Simulation summary

Within r²SCAN, quasi-harmonic to first order, RuSi2 [Cmce] is found to have a mean linear thermal expansion coefficient at room temperature from r2SCAN of 6.4 ×10⁻⁶ K⁻¹, a r²SCAN mean coefficient of linear thermal expansion (CLTE) between 300 and 1000 K of 7.3 ×10⁻⁶ K⁻¹, a r2SCAN-calculated mean Grüneisen constant at room temperature of 1.53 and an α$_{V}$ B$_{T}$ (300 K, r²SCAN) of 3.79 MPa/K.
Within r²SCAN, quasi-harmonic to first order, ordered Hf$_{0.25}$Ti$_{0.75}$N [Pm$\bar{3}$m] is found to have a mean linear thermal expansion coefficient at room temperature from r2SCAN of 8.2 ×10⁻⁶ K⁻¹, a r²SCAN mean coefficient of linear thermal expansion (CLTE) between 300 and 1000 K of 9.6 ×10⁻⁶ K⁻¹, a r2SCAN-calculated mean Grüneisen constant at room temperature of 2.15 and an α$_{V}$ B$_{T}$ (300 K, r²SCAN) of 6.86 MPa/K.
Ba$_{4}$Si$_{23}$ [Pm$\bar{3}$n] was studied in r²SCAN, quasi-harmonic to first order, where its mean linear thermal expansion coefficient at room temperature from r2SCAN equals 14.25 ×10⁻⁶ K⁻¹, its r²SCAN mean coefficient of linear thermal expansion (CLTE) between 300 and 1000 K equals 15.5 ×10⁻⁶ K⁻¹, its r2SCAN-calculated mean Grüneisen constant at room temperature equals 1.87 and its α$_{V}$ B$_{T}$ (300 K, r²SCAN) equals 3.38 MPa/K. Measurements on it find a linear thermal expansion coefficient of 12 10⁻⁶/K (type-I clathrate, 300 K, dilatometry).
Within r²SCAN, quasi-harmonic to first order, MgZn$_{2}$BeO$_{4}$ [I$\bar{4}$2m] is found to have a mean linear thermal expansion coefficient at room temperature from r2SCAN of 5.0 ×10⁻⁶ K⁻¹, a r²SCAN mean coefficient of linear thermal expansion (CLTE) between 300 and 1000 K of 7.2 ×10⁻⁶ K⁻¹, a r2SCAN-calculated mean Grüneisen constant at room temperature of 0.81 and an α$_{V}$ B$_{T}$ (300 K, r²SCAN) of 2.31 MPa/K.